We ran HSE06 on ScAg5O9 (P1) (close pair) and found that its unit-cell parameter a is 7.671 angstrom, its unit-cell parameter b is 7.740 angstrom, its cell parameter along the c axis is 8.116 angstrom and its minimum distance between the two scandium atoms is 3.311 angstrom.

When Sc4Te3S9 (Cm) is calculated with PET-OMAD-S (machine-learned potential) (remark: doubtful: it includes the strain energy of another functional's geometry), the alloy formation enthalpy from the Cmcm parent compounds ScTe₃ and ScS₃ is -44.97 meV per atom.

We ran LDA on hexagonal ordered Ta₀.₅Nb₀.₅Pd₃ (P6̄m2) and found that its ΔEf is -0.48 eV/atom.

We ran PBEsol on orthorhombic Rb₂GeClBr₃ (Immm) and found that its volume per atom is 33.9 Å³ per atom.

When Ta substituting for Ti (6-fold site) in TiO (P-62m) (1 in 18) is calculated with HSE06 (remark: doubtful: it includes the strain energy of another functional's geometry), the energy of substitution is 2.47 eV.

When a (100)-oriented surface of orthorhombic Co₅Fe₂Si (Pbam) (slab thickness = 12.0 Å) is calculated with PBEsol, the density of states within about 0.2 eV of the Fermi energy is 0.787 states/eV per atom, the spin polarization P close to the Fermi level is -27.82 % and the highest spin moment of any atom is 2.944 Bohr magnetons.

We ran r2SCAN on a neutral Al-on-P antisite defect (Al(P)) (next to 4 Al) in trigonal Al₅GaP₂As₄ (P3m1) (48-atom host supercell) (remark: doubtful) and found that its total spin moment per cell is 0.222 Bohr magnetons and its highest spin moment of any atom is 0.038 Bohr magnetons.

We ran PBEsol on monoclinic SnGe₂Si₃C₂ (Cm) and found that its ΔEf is 0.49 eV/atom.